HSE06 with spin-orbit coupling where it matters, over all directions gives orthorhombic strontium hydrogen phosphate (space group P212121) an average electron effective mass of 0.49 m0.